DFT results

Cu (No. 225), Mn_Cu-C_i pair, 108-site supercell, pair separation 4.05 Å, 1 common host neighbor, C coordinated by 6 Cu by r²SCAN → atomic magnetic moment of manganese 3.92 μB, atomic magnetic moment of carbon 0.00 μB